Simulation summary

Task: estimate the r2SCAN+rVV10 result for CsBa4Ge5 (space group #63).
Answer: density 5.17 g/cm³, energy above competing phases 35 meV/atom, cohesive energy 3.63 eV/atom and states at Fermi level 0.30 per eV per atom

Q: What does r2SCAN+rVV10 give for beryllium fluoride (BeF2) (space group #140)?
A: The density is 2.39 g/cm³ and the cohesive energy is 5.22 eV/atom.
Experiment gives BeF2 (amorphous, glass) a density of 1.99 g/cm³. Experiment gives BeF2 (phase not stated) a cohesive energy of 5.13 eV per atom (heats of formation).

Task: estimate the r²SCAN result for Zr5ZnSb2 (space group #140).
Answer: density 7.43 g/cm³, energy above competing phases -2 meV/atom, cohesive energy 5.05 eV/atom and states at Fermi level 0.60 per eV per atom

Task: estimate the r2SCAN+U result for vanadia (V2O5) (space group #9).
Answer: density 3.21 g/cm³ and energy above competing phases 15 meV/atom
In the lab, V2O5 (orthorhombic, Pmmn) shows a density of 3.35 g/cm³.

Task: estimate the r2SCAN+rVV10 result for KPtGa2 (space group P-3m1).
Answer: density 5.84 g/cm³, energy above competing phases 15 meV/atom, cohesive energy 3.74 eV/atom and states at Fermi level 0.47 per eV per atom

Q: What does r2SCAN+rVV10 give for GdW3(N3)24 (space group #143)?
A: The density is 2.55 g/cm³, the energy above competing phases is 714 meV/atom and the cohesive energy is 4.38 eV/atom.

Q: What does r2SCAN+rVV10 give for Li6Ca2Rh6As7 (space group #174)?
A: The density is 6.35 g/cm³, the energy above competing phases is 82 meV/atom, the cohesive energy is 4.11 eV/atom and the states at Fermi level is 0.52 per eV per atom.

Q: What does r²SCAN give for BeGa2SiN4 (space group #33)?
A: The density is 4.95 g/cm³, the energy above competing phases is 29 meV/atom and the cohesive energy is 5.16 eV/atom.

Task: estimate the r²SCAN result for CdPt2Ru3O12 (space group #65).
Answer: density 8.30 g/cm³, energy above competing phases 71 meV/atom, cohesive energy 4.55 eV/atom and states at Fermi level 0.46 per eV per atom

Task: estimate the r²SCAN result for Mg4Co7P6 (space group #229).
Answer: density 5.64 g/cm³, energy above competing phases 69 meV/atom, cohesive energy 4.09 eV/atom and states at Fermi level 0.32 per eV per atom

Task: estimate the rev-vdW-DF2 result for La2Nd4SiTe5 (space group #164).
Answer: density 6.64 g/cm³, energy above competing phases 65 meV/atom and states at Fermi level 0.47 per eV per atom

Q: What does r²SCAN give for RbLaIr4Ge2Si2 (space group #123)?
A: The density is 9.67 g/cm³, the cohesive energy is 5.77 eV/atom and the states at Fermi level is 0.375 per eV per atom.

Task: estimate the r2SCAN+rVV10 result for ZnSnBrF3 (space group #160).
Answer: density 3.79 g/cm³ and cohesive energy 3.60 eV/atom

Task: estimate the r2SCAN+rVV10 result for Cd14GeTe16 (space group #1).
Answer: density 5.74 g/cm³, energy above competing phases 17 meV/atom and cohesive energy 2.48 eV/atom

Q: What does r²SCAN give for MoNi4Cu2Tl (space group #119)?
A: The density is 9.96 g/cm³, the energy above competing phases is 89 meV/atom, the cohesive energy is 4.20 eV/atom and the states at Fermi level is 0.77 per eV per atom.

Task: estimate the r²SCAN result for Sr2TiGeO6 (space group #123).
Answer: density 5.68 g/cm³, energy above competing phases 19 meV/atom and cohesive energy 5.89 eV/atom

Task: estimate the r²SCAN result for Ti3NbC3N (space group #221).
Answer: density 5.78 g/cm³, energy above competing phases 10 meV/atom, cohesive energy 7.18 eV/atom and states at Fermi level 0.31 per eV per atom

Task: estimate the r²SCAN result for PbCdTeO6 (space group #150).
Answer: density 7.69 g/cm³, energy above competing phases 11 meV/atom and cohesive energy 3.70 eV/atom

Task: estimate the r²SCAN result for Ni2GaSi3 (space group #115).
Answer: density 5.64 g/cm³, energy above competing phases -19 meV/atom, cohesive energy 4.73 eV/atom and states at Fermi level 0.17 per eV per atom

Task: estimate the r²SCAN result for Dy5Y3Pt2Al2 (space group #216).
Answer: density 8.12 g/cm³ and states at Fermi level 0.87 per eV per atom

Task: estimate the r2SCAN+D4 result for HfGeTe4 (space group Cmc21).
Answer: density 7.00 g/cm³ and energy above competing phases -13 meV/atom
Experiment gives HfGeTe4 (Cmc21) a density of 7.35 g/cm³ (orthorhombic, 113 K, X-ray density).

Q: What does r2SCAN+rVV10 give for Zn2SnSiAs4 (space group #82)?
A: The density is 5.20 g/cm³, the energy above competing phases is 7 meV/atom and the cohesive energy is 3.24 eV/atom.

Q: What does r²SCAN give for HfTaC2 (space group #129)?
A: The density is 13.56 g/cm³, the energy above competing phases is 33 meV/atom, the cohesive energy is 8.28 eV/atom and the states at Fermi level is 0.22 per eV per atom.
When Ta0.5Hf0.5C (alloy, rock salt, Fm-3m) is measured, the density is 13.6 g/cm³ (X-ray diffraction).

Q: What does r2SCAN+rVV10 give for Sr3SnS4 (space group #47)?
A: The density is 3.98 g/cm³, the energy above competing phases is 40 meV/atom and the cohesive energy is 4.66 eV/atom.